Simulation summary

adsorbate-free cubic-phase TaN(100) with structural distortion, S atom (bonded to 2 H, and to Ta of the surface) of intact adsorbed H2S, θ = 0.65 nm⁻²; r2SCAN on r2SCAN+rVV10 geometries (remark: the thin slab distorts; the surface is metastable, as it has a lower form; at best metastable, as a reacted form is lower); ground-state QTAIM charge of S -0.04 e; Bader charge on S in the core-hole state, including the charge of the hole -0.25 e; ΔN_Bader of the adsorbate (core-hole state minus ground state, overestimates charge transfer) 0.93
zinc-blende ZnS (space group F-43m), P on S's site, charge +3; r²SCAN; net Bader charge of one sulfur atom located 4.4 Å from the centre of the defect -0.92 e; net Bader charge of one sulfur atom located 4.5 Å from the centre of the defect -0.92 e; net Bader charge of one zinc atom located 5.7 Å from the centre of the defect 0.92 e
α-cristobalite SiO₂(101) with 4.9 Q³ silanols/nm², S atom (in ClHSSb; bonded to H and Sb; accepting an H bond from O) of the adsorbed product of the step O-SbCl2* + H2S → O-SbCl(SH)* + HCl (earlier: SbCl3 binds at O-H and loses Cl as HCl), θ = 0.61 nm⁻²; r2SCAN on r2SCAN+rVV10 geometries (remark: the product may have lower forms); ground-state QTAIM charge of S -0.41 e
trinickel aluminide (space group Pm3̄m), sulfur interstitial defect, ground-state configuration, S adjacent to 6 Ni; r²SCAN (remark: run without spin, though r2SCAN would give the crystal moments); partial charge on sulfur from Bader analysis -0.64 e; QTAIM atomic basin volume of S 11.3 Å³
4H-carborundum, defect pair of a carbon-on-silicon antisite defect and sulfur incorporated on the carbon sublattice, 4H polytype, charge 0, on the C site with 4 Si at 1.88 to 1.90 Å and the Si site with 4 C at 1.88 to 1.89 Å, atom: S with 3 Si at 2.13 to 2.14 Å and 1 C at 2.65 Å, part of the defect; r²SCAN; S Bader charge q (ground state) -1.49 e
elemental rhodium (space group Fm3̄m), cleavage through a sheet of S on Rh sites in the (111) plane, Γ_S = 4.0 nm⁻² (1 per 4 primitive 2D cells), cell charge q = 0, cut between atomic planes spaced by 2.19 Å, post-cleavage state with S on the geometry-optimized surface; r²SCAN (remark: r2SCAN probably overstates the clean faces' magnetism); partial charge on sulfur from Bader analysis -0.33 e; closest S-Rh contact 2.26 Å; height h_S above the highest host surface atom 0.10 Å
single S atom inserted into amorphous Ti₃₅Al₁₅N₅₀, in one cell, at the highest saddle of the easiest endless path, with nearby atoms N 1.69, Ti 2.28, Ti 2.31, Ti 2.40 Å away; r²SCAN (remark: a learned potential made the glass); AIM charge of S -0.37 e; estimated partial volume per S atom 16.7 Å³; ΔM_tot upon adding one S atom -2.05 μB; maximum atomic displacement in the host (occurring for N) 1.36 Å
diamond-cubic Ge (space group Fd-3m), S on Ge's site next to Sn on Ge's site, at the measured lattice, charge +2, atom: S with 3 Ge at 2.49 to 2.50 Å and 1 Sn at 2.65 Å, part of the defect; r²SCAN; S Bader charge q (ground state) -0.80 e
fluorinated m-HfO₂(1̄11) at a coverage of 18.3 F atoms nm⁻², S atom (in F3S, which has no bond to the surface; bonded to 3 F) of reacted SF4 (split into F3S (with no bond to the surface) and F (on Hf)), θ = 0.76 nm⁻²; r2SCAN on r2SCAN+rVV10 geometries (remark: the surface is metastable, as it has a lower form; other products may be lower); ground-state QTAIM charge of S 2.75 e
2H-WS2 (space group P63/mmc), Cl on S's site next to Mo on W's site, 2H polytype, at the measured lattice, charge +1; r²SCAN; average net Bader charge of 3 sulfur atoms at a distance of 2.5 Å from the defect centre -0.65 e; average net Bader charge of 2 tungsten atoms at a distance of 2.6 Å from the defect centre 1.36 e; average net Bader charge of 2 tungsten atoms at a distance of 3.4 Å from the defect centre 1.36 e; average net Bader charge of 3 sulfur atoms at a distance of 3.4 Å from the defect centre -0.64 e; average net Bader charge of 2 tungsten atoms at a distance of 4.0 Å from the defect centre 1.37 e; average net Bader charge of 4 sulfur atoms at a distance of 4.1 Å from the defect centre -0.66 e
β-gallium sesquioxide, defect pair of nitrogen incorporated on the oxygen sublattice and sulfur incorporated on the oxygen sublattice, charge +3, on the O site with 3 Ga at 1.84 to 1.94 Å, atom: S with 1 N at 1.62 Å, 1 O at 1.66 Å and 2 Ga at 2.36 to 2.46 Å, part of the defect; r²SCAN; S Bader charge q (ground state) 0.93 e
bare Si(111), with adatoms and rest atoms (2×2), S atom (in C2H5S; bonded to C, and to Si of the surface) of reacted EtSH (split into C2H5S (on Si) and H (on Si)), coverage 0.65 per nm²; r2SCAN on r2SCAN+rVV10 geometries (remark: the real surface's full reconstruction is left out; other products may be lower); ground-state QTAIM charge of S -0.72 e; Bader charge on S in the core-hole state, including the charge of the hole -0.42 e; ΔN_Bader of the adsorbate (core-hole state minus ground state, overestimates charge transfer) 0.34